First-principles data

In3Ga3S2Se4 (space group P3m1)
functional: r2SCAN+D3(BJ)
calculated largest energy gap near the Fermi level: 0.954 eV
calculated energy gap between occupied and unoccupied states: 0.954 eV

AgInTeSe (space group P2_1)
functional: HSE06
remark: doubtful: it includes the strain energy of another functional's geometry
alloy formation enthalpy from the P21 parent compounds AgInTe2 and AgInSe2: 12.21 meV per atom

MnCr2WO8 (space group Cmmm)
functional: PBEsol
remark: not the ground state
lowest zone-center optical phonon frequency (negative if imaginary): 125.2 cm^-1

phi-AgIn2 (space group I4/mcm), Ir substituting for Ag (Ir_Ag), 1 in 8
functional: vdW-DF2
D(E) averaged from about 0.4 eV below to about 0.4 eV above EF: 0.402 states/eV per atom

N2SI2 (space group P21/c), sheet, 1 layer
functional: MS1
ionisation energy: 5.73 eV

Ga3NAs2 (space group C222_1), neutral Ga vacancy (V_Ga) (next to 1 N), 24-atom cell, from the pure elements
functional: LDA
remark: doubtful: it includes the strain energy of another functional's geometry
E_form: 2.77 eV

V2AuS4 (space group Imm2)
functional: WC
D(E) averaged from about 0.2 eV below to about 0.2 eV above EF: 0.699 states/eV per atom

WPd4 (space group R-3m), neutral C interstitial (C_i), 35-atom cell, from the pure elements
functional: PBEsol
E_form: 1.00 eV

ZnPbF6 (space group R-3), (10-10)-oriented surface, 4.6 Å film
functional: sX-LDA
ionisation energy: 10.54 eV

RhCu5 (space group P4/mmm), (101)-oriented surface, 10.0 Å film
functional: r2SCAN+SOC
remark: doubtful: it includes the strain energy of another functional's geometry
γ_surf: 1.85 J m⁻²

SrCa3Ir2Rh6 (space group R3m)
functional: PBEsol
cell volume per atom: 17.7 A^3/atom

WP4 (space group C2/c), Te substituting for P (Te_P) (next to 2 P and 2 W), 1 in 24
functional: r²SCAN
substitution energy E_sub: 2.40 eV

VSiC2 (space group P3m1), neutral C vacancy (Vac_C) (site 4 of 6), 48-atom cell
functional: HSE06
D(E) averaged from about 0.4 eV below to about 0.4 eV above EF: 0.231 states/eV per atom

AgCu3 (space group Imma), (001)-oriented surface, 7.4 Å film
functional: EAM (force field)
γ_surf: 0.96 J m⁻²

YRh2Bi2 (space group Pmmn), (010)-oriented surface, 9.5 Å film
functional: WC
D(E) averaged from about 0.2 eV below to about 0.2 eV above EF: 0.578 states/eV per atom

Ni3Si4 (space group C2/m), (001)-oriented surface, 4.5 Å film
functional: MS-PBEl
remark: doubtful: it includes the strain energy of another functional's geometry
γ_surf: 1.75 J m⁻²

Rb2ZrBr5Cl (space group I4mm)
functional: HSE06
volumetric mass density: 3.639 g/cm^3
average nearest-neighbor distance: 2.853 Å
length of lattice vector a: 7.701 Å
c-axis lattice parameter: 10.73 Å
mean shortest distance from Br to any other atom: 2.630 Å
mean shortest distance from Cl to any other atom: 2.445 Å

Nb2MoRu4Ag (space group P4/mmm), Cu substituting for Ag (Cu_Ag), 1 in 4
functional: SG4
D(E) averaged from about 0.4 eV below to about 0.4 eV above EF: 0.740 states/eV per atom

Mg4Zr4PdAu3In4 (space group P-43m)
functional: PBEsol
cell volume per atom: 19.6 A^3/atom

TiRh6Au2 (space group Immm)
functional: PET-OMat-S (machine-learned potential)
K0: 201 GPa

Ba2AgCu (space group R3m)
functional: PET-OMat-S (machine-learned potential)
cell volume per atom: 40.6 A^3/atom

MgBeSi2As4 (space group I-4), neutral Mg on the Be site (Mg_Be), 64-atom cell
functional: evGW0@r2SCAN
calculated largest energy gap near the Fermi level: 1.652 eV
calculated energy gap between occupied and unoccupied states: 1.652 eV

Cs2SnHgBr6 (space group Fm-3m), neutral interstitial Sn (Sn_i), 40-atom cell, from the pure elements
functional: LDA
remark: doubtful
E_form: 1.79 eV

Nb2MoRu (space group P4/mmm), neutral Mo vacancy (V_Mo), 32-atom cell
functional: r²SCAN
D(E) averaged from about 0.4 eV below to about 0.4 eV above EF: 0.521 states/eV per atom